Simulation summary

| Crystal | Case | Functional | Remark | Shortest bond from adsorbate Ir to surface Cu [Å] |
|---|---|---|---|---|
| (1,3-cyclohexadiene)(methylcyclopentadienyl)iridium adsorbed on bare Cu(111) | coverage 0.67 per nm², intact | vdW-DF2 | partly dissociated, with a bond stretched by over 18% | 2.61 |